First-principles data

Calculations on the band of the O-C stretch of CH3 bonded to O (the 3rd highest in wavenumber of 3 such; one mode per cell) at the reacting site after the step O-H* + Hf(OMe)4 → O-Hf(OMe)3* + MeOH on α-cristobalite SiO2(101) with 4.9 single silanols per nm² (1.6 nm² cell) with DFT-PBEsol (remark: not checked against measurements; the product may have lower forms) yield an infrared intensity (per cell, field normal to the surface) of 7.5 km/mol.